Simulation summary

aqueous equilibrium HI ⇌ I⁻ + H⁺ | ωB97M-V/C-PCM//B3LYP-D4 with no outer waters and a literature proton hydration energy (remark: the same calculation in ωB97M-V/SMD missed its lab check) | ionisation constant pKa at 25 °C: -11.7
α-cristobalite SiO$_2$(101) with 4.9 single Si-OH groups per nm², reaction O-Zr(NMe2)3* + NH3 → O-Zr(NH2)(NMe2)2* + HNMe2 (co-reactant's ligand exchange; following O-H* + Zr(NMe2)4 → O-Zr(NMe2)3* + HNMe2; the grafted Zr is bonded to one O and one OH of the surface), 1.63 nm² cell | r2SCAN+rVV10 (remark: not checked against measurements) | precursor-state adsorption energy before reaction (negative = bound): -0.76 eV | reaction energy at the most stable site found, from separated reactants to separated products: -0.03 eV
tetragonal (P42/nmc) HfO$_2$ with uncompensated O vacancies on 1.56% of the O sites, clamped to the polar phase's (001) plane at -2% biaxial strain, in its own lowest orientation, Hf32O63 cell | HSE06 on r2SCAN+rVV10 geometries (remark: not checked against measurements) | calculated band gap E$_g$ (counting any defect levels): 2.62 eV
gas-phase dissociation ScH(NHMe)2 → Sc(NHMe)2 + H | ωB97M-V//ωB97X-D3(BJ) (remark: not checked against measurements) | ΔE$_{diss}$(0 K): 3.24 eV
gaseous ZnI2 | PBE0-D3(BJ) | total dipole moment: 0.00 D | HOMO energy, E$_{HOMO}$: -7.86 eV | calculated energy difference between the LUMO and the HOMO: 5.98 eV | ZPVE: 3.8 kJ mol⁻¹ | S⦵(298 K): 309 J/(mol K) | harmonic vibrational frequency of the most intense IR band: 344 cm⁻¹
fluorinated (010)-oriented beta-phase Ga$_2$O$_3$, fluorine areal density 11.6×10¹⁴ cm⁻², reaction Ga* + 3 F* + 2 pyridine(g) → Ga vacancy + GaF3(py)2(g) (py = pyridine) at a top Ga atom (originally bonded to 3 F and 2 O), 1.37 nm² cell | RPBE//r2SCAN+rVV10 (remark: not checked against measurements; the surface is metastable, as it has a lower form) | overall energy of reaction per atom etched: 0.48 eV
bare Co(0001) surface, ordered monolayer of the thiol C2H6S (R-SH → RS* + ½ H2, R = ethyl), 4.76 molecules per nm², 1 per cell | BEEF-vdW on rev-vdW-DF2 geometries (remark: not checked against measurements) | energy of reaction per attached molecule starting from the unfunctionalised substrate and the gas (negative if downhill): -1.27 eV | work function of the surface without the monolayer: 5.14 eV
a single Ru adatom on one layer of pseudomorphic Mo on Ta(110) | r2SCAN+rVV10 (remark: the added element's arrangement is assumed) | closest Mo separation at the diffusion saddle point (lowest-barrier hop): 2.32 Å | adatom height at the transition state of the easiest hop, relative to the clean surface's outermost atom: 1.74 Å | q$_{Bader}$ at the saddle point of the easiest hop: -0.59 e | size of the adatom's Hirshfeld spin moment at the activated state of the easiest hop: 0.00 μB
MoOF$_4$* + B* → MoOF$_3$* + BF* on Mo(110) | r2SCAN+rVV10//rev-vdW-DF2 (remark: this method puts whole depositions too far uphill) | ΔE$_{rxn}$ (species adsorbed separately): -0.76 eV
amorphous In2O3, O atom (neighbours In at 2.07 Å (which has 5 O), In at 2.08 Å (6 O), In at 2.10 Å (5 O); 2.94 Å from the defect) at an O vacancy (charge +2; the missing O was bonded to 3 In; nearest metals In at 2.4 Å, In at 2.6 Å, In at 2.8 Å, In at 3.8 Å and In at 3.9 Å) | DFT (r2SCAN) (remark: such values missed their lab check; a learned potential made the glass) | ¹⁷O quadrupolar coupling constant C_Q: 5.99 MHz | quadrupolar asymmetry: 0.47
otherwise H-covered Si(110), reaction SiH3* + H* → SiH2* + H2(g) (elimination from an adsorbed fragment; the group's H leaves with the other site's H) at two bonded surface atoms (Ge-SiH3 and Ge-H), 1.25 nm² cell | HSE06-D3(BJ)//r2SCAN+rVV10 (remark: not checked against measurements; the path's product lies well above the lowest) | net reaction energy to the desorbed, separated products: 2.06 eV | ΔE$_{rxn}$ (adsorbed products, before desorption): 1.97 eV | E$_{des}$ of the gaseous product: 0.09 eV
clean Ru(0001) surface, reaction HfCl4 → HfCl3* + Cl* at a full inhibitor layer of HCOOH (bound by HCOOH → CHO2* + ½ H2; 7.6 per nm²), 1.57 nm² cell, gas at 10 Pa | transition-state theory on r2SCAN+rVV10 (remark: not checked against measurements; from a constrained structure, not a true saddle; the inhibitors move aside, over an unknown barrier; with estimated vibrations) | base-10 logarithm of the Arrhenius A factor for reaction from the adsorbed precursor state in s⁻¹ at 250 °C: 13.1 | decadic logarithm of the rate coefficient in s⁻¹ for reaction out of the adsorbed state at 250 °C: -0.2
amorphous indium gallium zinc oxide with an atomic ratio of In:Ga:Zn = 5:1:3, O atom (bonded to 1 In, 1 Ga and 1 Zn; to 1 In, 1 Ga and 2 Zn without the defect; 2.89 Å from the defect) at an O vacancy (charge +2; the missing O was bonded to 2 In and 2 Zn; nearest metals Zn at 2.3 Å, In at 2.6 Å, Zn at 2.8 Å, In at 2.8 Å and Ga at 3.1 Å) | DFT (r2SCAN) (remark: such values missed their lab check; a learned potential made the glass; includes a lasting rearrangement of the glass) | ¹⁷O quadrupolar coupling constant C_Q: 4.60 MHz | quadrupolar asymmetry: 0.46
one added water molecule (whole or as two hydroxyls) in amorphous In-Zn oxide (In:Zn = 1:1), mean over sites beside voids, Fermi level at the conduction band minimum, against water vapour | DD-PBE0 (remark: a learned potential made the glass; not checked against measurements, and a related check on crystals missed; without dispersion) | formation energy (charge 0, as two hydroxyls): -0.91 eV | formation energy (charge 0, as a whole molecule): -0.24 eV
(2×1) Si(100) with F on every dimer atom, one each, etch step (*Ge)2(*SiF)SiF + F2(g) → (*Ge)2SiF2 + *SiF2 (F2 breaking the Si-Si dimer bond; Ge in place of two of the site's Si neighbours), 1.18 nm² cell | HSE06-D3(BJ)//r2SCAN+rVV10 (remark: not checked against measurements) | ΔE$_{rxn}$ (separated reactants → product): -8.26 eV
SiH$_2$Br$_2$(ads) → SiHBr$_2$(ads) + H(ads) on Si-terminated Mo$_3$Si(110) | rev-vdW-DF2 (remark: it probably has a faster way to split) | transition-state Si–H bond length for the bond being broken: 2.24 Å | modulus of the imaginary harmonic frequency of the transition structure on a rigid slab: 504 cm⁻¹ | net QTAIM charge on the adsorbate in the transition state: -0.60 e | ZPVE correction to the forward barrier height: -0.06 eV
clean Ge(111)-(2×2) adatom reconstruction, reaction Si2H6(g) → SiH3* + SiH3* (dissociative adsorption; SiH3 goes to the Ge adatom and SiH3 to the Ge rest atom) at an adatom and the nearest rest atom (bare Ge and bare Ge), 1.66 nm² cell | r2SCAN+rVV10 | shorter of the two new Si-Ge bond distances in the product: 2.38 Å | bond length d_Si–Ge in the reaction product (longer of two new bonds): 2.40 Å
cubic ruthenium aluminide in Pm$\bar{3}$m, V_Al–P complex, P next to 8 Ru and 6 Al, including the vacancy's formation, P taken from P2 gas, removed Al referred to the pure element | PBEsol on rescaled r2SCAN geometries (remark: not checked against measurements) | solution energy E$_{sol}$ excluding zero-point energy: -1.62 eV | solution energy including r2SCAN zero-point energy: -1.60 eV
elementary step Al(Me-AMD)Cl* → Al(Me-AMD)* + Cl* over the Al–Ir-terminated (110) surface of IrAl, Me-amd: N,N'-dimethylacetamidinate | RPBE//rev-vdW-DF2 (remark: this method puts whole depositions too far uphill) | ΔE$_{rxn}$ (species adsorbed separately): -0.29 eV
4H-silicon carbide, B$_{i}$ diffusion, path: the lowest for long-range travel within one plane, charge +3 | DFT (r2SCAN) (remark: not checked against measurements) | diffusion energy barrier: 1.38 eV
AlN(10-10), with one NH2 on each top Al and one H on each top N, after replacing 1.1 NH2 per nm² by F, reaction NH2(surface) + 1/2 F2(g) → F(surface) + 1/2 N2(g) + H2(g), 0.93 nm² cell | RPBE//r2SCAN+rVV10 (remark: not checked against measurements) | mean ΔE$_{rxn}$ from zero up to this coverage: -3.44 eV
H₃PO₄-assisted hydrolysis of the Si–N bond in the silicon nitride cluster model Si(NH₂)₃-NHSi(OH)₃ in aqueous solution, microsolvated by 3 extra waters, 1 mol/L etchant, associative route | r2SCAN-D4/SMD//B3LYP-D4 (remark: this method missed its lab check; the change with temperature is unreliable; probably overstates the barrier, as another protonated group would leave first; another path, with a much lower barrier, may be taken instead; ωB97M-V's Si-N barriers are far below those from measured etch rates) | decadic logarithm of the Eyring–Polanyi rate per bond in s⁻¹ at 80 °C with etchant at 1 mol dm⁻³: -0.1 | decadic logarithm of the Eyring–Polanyi rate per bond in s⁻¹ at 160 °C with etchant at 1 mol dm⁻³: 2.5
Ni/Si-terminated NiSi(111) with adsorbed CO | rev-vdW-DF2 | vibrational zero-point energy change accompanying adsorption: 0.06 eV | net charge of the adsorbed species by Bader analysis: -0.80 e | work function change upon adsorption at one adsorbate per 1.16 nm²: 0.24 eV | highest-frequency harmonic mode of the adsorbate: 1775 cm⁻¹
gaseous MoH2Cl⁻, quintet, anion of: chlorodihydridomolybdenum | ωB97X-D3(BJ) | Mo–H distance (center to ligand): 1.766 Å | molybdenum–chlorine distance: 2.449 Å | angle between the Mo–Cl and Mo–H bonds: 136 ° | angle between two Mo–H bonds: 88 °
InGaZnO$_4$ in a low-density amorphous state at 5.53 g/cm³, O atom (bonded to 2 Ga and 2 Zn; to 1 Ga and 2 Zn without the defect; 3.44 Å from the defect) at an O vacancy holding one H (charge -1; as H on metal; the missing O was bonded to 2 In and 1 Ga; nearest metals In at 1.4 Å, In at 2.1 Å, Ga at 2.7 Å, Ga at 3.2 Å and Zn at 3.2 Å) | LAK on r2SCAN geometries (remark: such values missed their lab check; a learned potential made the glass; it may ionize in a larger cell; metals trap two of the electrons, and in HSE06 such forms are almost never as stable as charge +1) | ¹⁷O quadrupolar coupling constant C_Q: -4.57 MHz
gas-phase dissociative ionization e⁻ + TiCp(OH) → TiCp⁺ + OH + 2 e⁻ | ωB97M-V//ωB97X-D3(BJ) (remark: not checked against measurements) | thermochemical threshold at 0 K: 10.93 eV
dissociative (e,2e) reaction of gas-phase SiOBr$_2$ leading to neutral SiOBr and the Br⁺ ion | CCSD(T)//ωB97X-D3(BJ) (remark: not checked against measurements) | thermochemical threshold at 0 K: 15.19 eV
single gas-phase pair of neutral Ag and Te atoms, lowest electronic state found, head-on collision, by centre-of-mass energy | scalar-relativistic ωB97M-V (remark: not checked against measurements) | minimum interatomic separation R$_{min}$ in a collision at 1 eV: 2.008 Å | minimum interatomic separation R$_{min}$ in a collision at 3 eV: 1.909 Å | minimum interatomic separation R$_{min}$ in a collision at 10 eV: 1.721 Å | minimum interatomic separation R$_{min}$ in a collision at 30 eV: 1.497 Å | minimum interatomic separation R$_{min}$ in a collision at 100 eV: 1.229 Å | minimum interatomic separation R$_{min}$ in a collision at 300 eV: 0.984 Å
single gas-phase pair of neutral Li and Ga atoms, lowest electronic state found, classical scattering by the repulsive part of the potential, by centre-of-mass energy | scalar-relativistic r2SCAN (remark: not checked against measurements) | cross section for momentum transfer at an energy of 100 eV: 1.62 Å² | cross section for momentum transfer at an energy of 300 eV: 0.821 Å² | cross section for momentum transfer at an energy of 1000 eV: 0.324 Å² | cross section for momentum transfer at an energy of 3000 eV: 0.124 Å²
amorphous In-Ga-Zn oxide (In:Ga:Zn = 3:1:2), O atom (bonded to 3 In and 1 Zn; to 2 In and 1 Zn without the defect; 3.79 Å from the defect) at interstitial H (charge -1; as a hydroxyl; nearest metals Ga at 2.5 Å, In at 2.8 Å, Zn at 2.8 Å, Zn at 3.2 Å and Ga at 3.3 Å) | DFT (r2SCAN) (remark: such values missed their lab check; a learned potential made the glass; it may ionize in a larger cell; metals trap two of the electrons, and in HSE06 such forms are almost never as stable as charge +1) | ¹⁷O quadrupolar coupling constant C_Q: 2.67 MHz | quadrupolar asymmetry: 0.51
gas-phase reaction SiHMe(OEt)2 + NH3 → SiH(NH2)(OEt)2 + CH4 | ωB97M(2)//PBE0-D3(BJ) | ΔH$_{rxn}$ at 298 K: -67.4 kJ mol⁻¹
clean W(110) surface, full inhibitor layer of imidazole (bound by imidazole → C3H3N2* + ½ H2), 1.48 nm² cell, 6.1 molecules per nm² | r2SCAN+rVV10 | work function Φ: 1.79 eV